Computed values

According to r²SCAN+rVV10, rs-Al₀.₆₇Sc₀.₃₃N with 2.08 cation% Mg and 2.08 cation% Hf (zero stress, one Al₃₀Sc₁₆HfMgN₄₈ special quasirandom structure (SQS)) has an effective coordination number of aluminum of 5.8, an average length of bonds to Al of 2.075 Å, an effective coordination number of scandium of 5.9, an average length of bonds to Sc of 2.165 Å, an effective coordination number of magnesium of 5.9 and an average length of bonds to Mg of 2.156 Å.
At the B2GP-PLYP-D3(BJ)//ωB97X-D3(BJ) level, Br atom elimination from MgBr(OH) upon gas-phase electron capture to leave the Mg(OH)⁻ anion (remark: not checked against measurements) shows a thermochemical onset at 0 K of 3.08 eV.
According to ωB97M-V/SMD//B3LYP-D4, the aqueous cleavage of the Si-N bond of Si(NHSiH3)3-NH2 (a cluster model of silicon nitride) by OH⁻ (3 further explicit waters, etchant at 1 mol/L, associative path) (remark: this method missed its lab check) has an electronic energy of the exit-channel complex relative to the separated-reactant asymptote of -112.0 kJ mol⁻¹.
At the r²SCAN+rVV10 level, the etch step (*O)2SiF2 + CF4(g) → (*O)SiF3 + *OCF3 (CF4 breaking the Si-O back bond) on amorphous SiO₂ surface with 4.1 fluorine atoms per square nanometer (attack on the 1.61 Å bond of the Si with pre-reaction bonds to F (1.56, 1.58 Å) and O (1.60, 1.61 Å), in a cell of 1.45 nm²) (remark: this method missed its lab check on barriers; one patch of a glass that a learned potential made; one site of one small amorphous model; the surface is metastable, as it has a lower form) shows an E_act (adsorbed reactants → TS) of 3.16 eV, a ΔETS vs. isolated reactants of 2.83 eV, an activation energy of the reverse reaction of 2.71 eV and an overall activation barrier ΔE‡ (largest uphill difference between any state and a subsequent one) of 3.16 eV.
According to HSE06 ΔSCF on r²SCAN geometries, an O atom (neighbours Ga at 1.86 Å (which has 4 O), Ga at 1.90 Å (4 O), Zn at 2.10 Å (4 O)) in melt-quenched amorphous InGaZnO₄ (quench rate 270 K/ps) (quenched sample no. 8, free of defects) (remark: not checked against measurements; a learned potential made the glass) has an O 1s binding energy relative to the average for oxygen in the defect-free film of 0.78 eV.
According to HSE06 on r²SCAN geometries, ZnO (space group P63mc) doped with 2.6×10²¹ cm⁻³ Mg (6.25% of the Zn sublattice) (neutral dopants in a periodic supercell, undoped r2SCAN lattice parameters, without SOC) (remark: not checked against measurements) has a host-band free-carrier density normalised to the dopant density of 0.00, a computed forbidden energy gap of the dopant-free host of 2.514 eV and a computed eigenvalue gap between occupied and empty bands of the doped system on the k-mesh used of 2.645 eV.
At the ωB97M-V//ωB97X-D3(BJ) level, F atom elimination from InF₂ upon gas-phase electron capture to leave the InF⁻ anion (remark: not checked against measurements) shows a thermochemical onset at 0 K of 2.37 eV.
According to PBE0-D3(BJ)//ωB97X-D3(BJ), the gas-phase dissociative ionization e⁻ + GaH3(NCMe) → GaH2(NCMe) + H⁺ + 2 e⁻ (NCMe: acetonitrile) (remark: not checked against measurements) has a thermochemical onset at 0 K of 16.97 eV.
At the r²SCAN+rVV10 level, Hf-alloyed SrTiO₃ perovskite with 1 Hf on the Ti sublattice per 4 formula units ((110) film, 0% epitaxial strain, P1 structure) (remark: not checked against measurements; for one orientation of the dopants) shows a Hf effective coordination number of 6, a largest deviation of Hf from its ideal lattice site of 0.03 Å, a mean Ti–X distance (X = bonded atom) of 1.949 Å, a d_min of Ti bonds of 1.870 Å, a Ti effective coordination number of 5.8 and a largest deviation of Ti from its ideal lattice site of 0.12 Å.
According to optB88-vdW//r²SCAN+rVV10, tricarbonyl(trimethylenemethane)ruthenium adsorbed on a full inhibitor layer of 3-hexyne (bound by hexyne → C6H9* + ½ H2; 3.4 per nm²) on bare cobalt(0001) (1.47 nm² periodic slab model) (remark: not checked against measurements) has an E_ads of the molecule (negative = bound) of -0.62 eV.
According to HSE06 on r²SCAN+rVV10 geometries, single-layer Ga₂Se₃ with an α-In₂Se₃-type structure (coherent single-domain switching under +4% biaxial strain, lattice vectors fixed) (remark: not checked against measurements; not at this method's own saddle) has a switching barrier of 4.09 meV per 5-atom cell.
At the r²SCAN-D4//rev-vdW-DF2 level, the sublimation Zn4(dmae)4(Et)4(s) → Zn4(dmae)4(Et)4(g) (molecular solid, space group P21/c, 4 f.u. per primitive cell, ordered approximation to the disordered crystal) (remark: the same calculation in rev-vdW-DF2 missed its lab check on differences between like compounds) shows a magnitude of the static lattice energy (vibrations neglected) of 146.6 kJ mol⁻¹, a ΔH_sub(298 K) estimated as ΔE_static − 2RT of 141.6 kJ mol⁻¹ and a van der Waals (D4) contribution to the static-lattice sublimation energy of 101.4 kJ mol⁻¹.
According to r²SCAN + Boltzmann transport with electron-phonon scattering, SrCd (space group Pm3̄m, No. 221) (remark: this method missed its lab check) has a resistivity due to electron-phonon scattering at 295 K of 19.1 μΩ cm and an electron mean free path λ at 295 K, from the ρλ product and the phonon-limited resistivity of 7.26 nm.
According to ωB97X-D3(BJ), HfI₄ + CH₃OH → Hf(CH₃O)I₃ + HI (gas-phase protonolysis) has a length of the reacting Hf–I bond in the first reactant of 2.64 Å, a Mayer bond order of the reacting Hf-I bond in the first reactant of 1.26, a Hirshfeld partial charge on the Hf atom of the first reactant of 0.39 e, a bond distance d(H–O) (reactant 2, reacting bond) of 0.96 Å and a Mayer bond order (MBO) of the reactive H–O bond in the second reactant of 0.98.
At the LAK + Boltzmann transport with a constant relaxation time level, Ru9Zn7Sb8 (space group Fm-3m) (r2SCAN structure) (remark: the same calculation in r2SCAN missed its lab check on Hall coefficients for a constant mean free path; the mean Hall coefficient's sign depends on the scattering that is assumed) shows a normal Hall coefficient at 295 K (low field, negative for n-type conduction) of -1.80 ×10⁻¹⁰ m³/C.
At the a collision-limit estimate on ωB97M-V//PBE0-D3(BJ) level, the gas-phase reaction Fe(Me-amd)2 → Fe(Me-amd) + Me-amd (Me-amd: N,N'-dimethylacetamidinato) (remark: not checked against measurements; a ground state's spin is unsure) shows a log10 of the upper-bound first-order rate constant (s⁻¹) in the high-pressure limit at 200 °C of -25.6, a log10 of the upper-bound first-order rate constant (s⁻¹) in the high-pressure limit at 300 °C of -17.7 and a log10 of the upper-bound first-order rate constant (s⁻¹) in the high-pressure limit at 400 °C of -12.2.
At the HSE06 on r²SCAN+rVV10 geometries level, an unsupported 4-cation-layer (010) slab cleaved from ferroelectric o-HfO₂ (Pca21) (polar axis: c, surface substitution: one O by 2 F, substitutions per face: 2, cell area: 26 Å²) (remark: not checked against measurements; it may have no barrier to the lower form; only metastable) shows an E_surf (mean of both faces, relative to the crystal and free HF and H2O at 0 K) of -0.84 J/m², an energy with respect to the bulk monoclinic (P21/c) phase and isolated HF and H₂O molecules at 0 K of -274.3 meV per cation, a reaction energy relative to the bare film per O replaced by 2 F, consuming HF and releasing H₂O (negative if favorable) of -2.264 eV, an absolute vacuum-level difference between the two surfaces of 2.46 eV and a shift in bulk-based ionization potential from the bare-slab value (averaged over both surfaces) of 1.20 eV.
According to binary-encounter-Bethe (BEB) theory on Hartree-Fock orbitals with an ωB97M-V threshold, gaseous TiH2F (name: fluorodihydridotitanium) (remark: not checked against measurements; Hartree-Fock's electronic state may differ from DFT's; an electronic state is unsure) has a maximum total electron ionization cross section σ_max of 5.30 Å² and an electron ionization (EI) cross-section peak energy of 82 eV.
At the r²SCAN + transition-state theory with r²SCAN vibrations level, a native Rh interstitial (Rhᵢ) in rhodium silicide (RhSi) (space group Pnma, No. 62) (remark: this method missed its lab check on diffusion in compounds; a lower path may exist) shows a base-10 logarithm of the a-axis defect diffusivity in cm²/s at 300 °C of -18.0.
At the r²SCAN molecular dynamics level, one impact of a neutral 25 eV Cl atom on bare Mo(110) (incident along the normal, on a line that passes 0.87 Å from Mo at the top and 0.84 Å from Mo 2.1 Å below the top, slab at 0 K, depths below the host's highest atom, negative above it) (remark: one trajectory, not a mean) shows a projectile depth at 0.7 fs of -3.41 Å, a projectile depth at 5.9 fs of -2.78 Å, a projectile depth at 10.9 fs of -2.15 Å, a projectile depth at 16.1 fs of -1.52 Å, a projectile depth at 20.6 fs of -1.10 Å and a projectile depth at 24.3 fs of -0.94 Å.
According to r²SCAN, an In atom (with a share of the trapped electrons; neighbours O at 2.20, 2.21, 2.33, 2.37 and 2.39 Å; nearest metal In at 3.18 Å; 2.86 Å from the defect) at interstitial H (charge -1; as a hydroxyl; nearest metals Zn at 2.5 Å, In at 2.7 Å, In at 2.7 Å, In at 2.9 Å and Ga at 3.1 Å) in amorphous In-Ga-Zn oxide (In:Ga:Zn = 4:2:3) (remark: not checked against measurements; a learned potential made the glass; it may ionize in a larger cell; metals trap two of the electrons, and in HSE06 such forms are almost never as stable as charge +1; without the cell's charged background, about 0.2 eV higher per unit of positive charge; with the core hole its sign may differ) has an initial-state In 1s core-level shift (CLS) from the mean In binding energy in the defect-free film of 0.51 eV and an initial-state contribution to the In 1s binding energy shift, referenced to the same atom with no defect present of 0.39 eV.
At the GGA-PBEsol level, randomly placed interstitial O atoms in TiSi2 (space group Cmcm) (3.0 per 100 lattice sites) shows a typical nearest-neighbour O–O separation of 4.36 Å, a typical distance d(O–Ti) to the closest Ti atom of 2.05 Å, a typical distance d(O–Si) to the closest Si atom of 1.67 Å, a typical nearest-neighbour Ti–Ti separation of 3.29 Å, a typical distance d(Ti–Si) to the closest Si atom of 2.55 Å and a typical nearest-neighbour Si–Si separation of 2.50 Å.
According to r²SCAN, Mo migration by the interstitial mechanism in Nb2N (space group P-31m) has a QTAIM (Bader) net atomic charge of Mo at the saddle point of -0.34 e, a magnetic moment of Mo at the transition state of 0.0 Bohr magnetons, a transition-state relaxation volume of 21.7 Å^3, a minimum Mo-N distance at the transition state of 2.10 Å and a minimum Mo-Nb distance at the transition state of 2.21 Å.
According to harmonic transition-state theory on RPBE//rev-vdW-DF2, the fragmentation of adsorbed CH₃NH₂ into CH₃ and NH₂ adspecies on Si-terminated NbSi₂(101̄2) (remark: the surface itself rearranges) has a log10(kf/s⁻¹) at 200 °C of -0.7, a log10(kf/s⁻¹) at 300 °C of 1.9 and a log10(kf/s⁻¹) at 400 °C of 3.8.